Computed values

According to RPBE, the (001) Fe3Co4Al surface in P4/mmm, tetragonal has a surface energy σ of 2.2 J m⁻².